PBEsol gives SrPb5Sn2 (I4/mmm) (wavelength: 532, thickness: 10) a CIELAB chroma of 3, a solar-weighted absorptance of a planar surface of 18 %, a daylight transmittance at a film thickness of 10 nm of 17 %, a width of the spectral range with hyperbolic behavior of 0.00 eV and a difference in reflectivity between polarization directions at a wavelength of 532 nm of 1 points.

r2SCAN gives CaYPd$_4$Au$_2$ (I4/mmm, #139) (wavelength: 633, thickness: 10) a CIELAB chroma of 4, a solar-weighted absorptance of a planar surface of 46 %, a daylight transmittance at a film thickness of 10 nm of 23 %, a width of the spectral range with hyperbolic behavior of 0.00 eV and a difference in reflectivity between polarization directions at a wavelength of 633 nm of 10 points.

PBEsol gives Ca2Cd5Si (P4/mmm) (wavelength: 532, thickness: 10) a CIELAB chroma of 1, a solar-weighted absorptance of a planar surface of 20 %, a daylight transmittance at a film thickness of 10 nm of 30 %, a width of the spectral range with hyperbolic behavior of 0.00 eV and a difference in reflectivity between polarization directions at a wavelength of 532 nm of 9 points.

r2SCAN gives CaNiGeH (P4/nmm, #129) (wavelength: 633, thickness: 10) a CIELAB chroma of 14, a solar-weighted absorptance of a planar surface of 51 %, a daylight transmission through a film of thickness 10 nm of 48 % and a width of the spectral range with hyperbolic behavior of 0.75 eV.

r2SCAN predicts that InTaS$_2$ (P$\bar{6}$m2, #187) (wavelength: 633, thickness: 10) has a CIELAB chroma of 12, a solar-weighted absorptance of a planar surface of 57 %, a daylight transmittance at a film thickness of 10 nm of 50 %, a width of the spectral range with hyperbolic behavior of 0.00 eV and a difference in reflectivity between polarization directions at a wavelength of 633 nm of 12 points.

PBEsol gives CaSnSb$_2$ (P4/mmm, #123) (wavelength: 633, thickness: 10) a CIELAB chroma of 7, a solar-weighted absorptance of a planar surface of 30 %, a daylight transmittance at a film thickness of 10 nm of 36 %, a width of the spectral range with hyperbolic behavior of 0.00 eV and a difference in reflectivity between polarization directions at a wavelength of 633 nm of 17 points.

PBEsol gives SrSb$_3$ (Pm$\bar{3}$m, #221) (wavelength: 532, thickness: 10) a CIELAB chroma of 5, a solar-weighted absorptance of a planar surface of 20 %, a daylight transmittance at a film thickness of 10 nm of 25 %, a width of the spectral range with hyperbolic behavior of 0.00 eV and a difference in reflectivity between polarization directions at a wavelength of 532 nm of 0 points.

PBE gives BaSrTl6 (P4/mmm) (wavelength: 633, thickness: 10) a CIELAB chroma of 6, a solar-weighted absorptance of a planar surface of 19 %, a daylight transmittance at a film thickness of 10 nm of 44 %, a width of the spectral range with hyperbolic behavior of 0.00 eV and a difference in reflectivity between polarization directions at a wavelength of 633 nm of 0 points.

r2SCAN predicts that zinc carbide (P$\bar{6}$m2, #187) (wavelength: 633, thickness: 10) has a CIELAB chroma of 21, a solar-weighted absorptance of a planar surface of 51 %, a daylight transmittance at a film thickness of 10 nm of 56 %, a width of the spectral range with hyperbolic behavior of 1.19 eV and a difference in reflectivity between polarization directions at a wavelength of 633 nm of 5 points.

r2SCAN gives A15 Nb$_3$Pt (Pm$\bar{3}$n, #223) (wavelength: 633, thickness: 10) a CIELAB chroma of 3, a solar-weighted absorptance of a planar surface of 32 %, a daylight transmission through a film of thickness 10 nm of 10 % and a width of the spectral range with hyperbolic behavior of 0.00 eV.

PBE gives PtZnSn (F-43m) (wavelength: 633, thickness: 10) a CIELAB chroma of 23, a solar-weighted absorptance of a planar surface of 27 %, a daylight transmission through a film of thickness 10 nm of 52 % and a width of the spectral range with hyperbolic behavior of 0.00 eV.

r2SCAN gives La2MgCu2 (Cmmm) (wavelength: 633, thickness: 10) a CIELAB chroma of 10, a solar-weighted absorptance of a planar surface of 37 %, a daylight transmittance at a film thickness of 10 nm of 35 %, a width of the spectral range with hyperbolic behavior of 0.00 eV and a difference in reflectivity between polarization directions at a wavelength of 633 nm of 7 points.

r2SCAN+rVV10 predicts that SrHg$_2$Cd$_2$ (I4/mmm, #139) has a CIELAB chroma of 6, a lightness index L* of 82, a CIELAB red–green component of -6, a CIE 1976 colour parameter b* of 0.00, a lowest plasma energy E$_p$ over electric-field directions of 6.29 eV and a solar-weighted absorptance of a planar surface of 28 %.

PBEsol gives CaCd$_2$In (P4/mmm, #123) (wavelength: 633, thickness: 10) a CIELAB chroma of 3, a solar-weighted absorptance of a planar surface of 18 %, a daylight transmittance at a film thickness of 10 nm of 33 %, a width of the spectral range with hyperbolic behavior of 0.00 eV and a difference in reflectivity between polarization directions at a wavelength of 633 nm of 7 points.

PBE gives Na3VPt4 (I-43m) (wavelength: 633, thickness: 10) a CIELAB chroma of 2, a solar-weighted absorptance of a planar surface of 38 %, a daylight transmittance at a film thickness of 10 nm of 18 %, a width of the spectral range with hyperbolic behavior of 0.00 eV and a difference in reflectivity between polarization directions at a wavelength of 633 nm of 0 points.

PBE gives LiMg$_2$In (Pmmn, #59) (wavelength: 250, thickness: 10) a CIELAB chroma of 1, a solar-weighted absorptance of a planar surface of 23 %, a daylight transmission through a film of thickness 10 nm of 14 % and a width of the spectral range with hyperbolic behavior of 0.00 eV.

PBEsol gives Y$_2$NiTe$_6$ (Amm2, #38) (wavelength: 633, thickness: 10) a CIELAB chroma of 6, a solar-weighted absorptance of a planar surface of 41 %, a daylight transmission through a film of thickness 10 nm of 39 % and a width of the spectral range with hyperbolic behavior of 1.23 eV.

r2SCAN gives NaNb$_2$S$_4$ (P2/m, #10) (wavelength: 633, thickness: 10) a CIELAB chroma of 32, a solar-weighted absorptance of a planar surface of 54 %, a daylight transmission through a film of thickness 10 nm of 81 % and a width of the spectral range with hyperbolic behavior of 1.15 eV.

PBEsol predicts that Y4PtAg3 (Im-3m) (wavelength: 633, thickness: 10) has a CIELAB chroma of 18, a solar-weighted absorptance of a planar surface of 40 %, a daylight transmission through a film of thickness 10 nm of 49 % and a width of the spectral range with hyperbolic behavior of 0.00 eV.

PBEsol gives Ca$_4$Pt$_3$ (P4/mmm, #123) (wavelength: 633, thickness: 10) a CIELAB chroma of 24, a solar-weighted absorptance of a planar surface of 36 %, a daylight transmittance at a film thickness of 10 nm of 46 %, a width of the spectral range with hyperbolic behavior of 0.00 eV and a difference in reflectivity between polarization directions at a wavelength of 633 nm of 2 points.

PBEsol predicts that ZrIrPt (Pnma, #62) (wavelength: 450, thickness: 10) has a CIELAB chroma of 2, a solar-weighted absorptance of a planar surface of 42 %, a daylight transmittance at a film thickness of 10 nm of 16 %, a width of the spectral range with hyperbolic behavior of 0.00 eV and a difference in reflectivity between polarization directions at a wavelength of 450 nm of 3 points.

PBEsol predicts that YNiSi$_2$ (Cmcm, #63) (wavelength: 633, thickness: 10) has a CIELAB chroma of 4, a solar-weighted absorptance of a planar surface of 45 %, a daylight transmission through a film of thickness 10 nm of 26 % and a width of the spectral range with hyperbolic behavior of 0.00 eV.

PBEsol predicts that VCoB (Pnma, #62) (wavelength: 450, thickness: 10) has a CIELAB chroma of 2, a solar-weighted absorptance of a planar surface of 38 %, a daylight transmittance at a film thickness of 10 nm of 15 %, a width of the spectral range with hyperbolic behavior of 0.00 eV and a difference in reflectivity between polarization directions at a wavelength of 450 nm of 7 points.

r2SCAN+rVV10 gives CaTl$_5$PbH (P4/nmm, #129) (wavelength: 633, thickness: 10) a CIELAB chroma of 2, a solar-weighted absorptance of a planar surface of 23 %, a daylight transmission through a film of thickness 10 nm of 25 % and a width of the spectral range with hyperbolic behavior of 0.02 eV.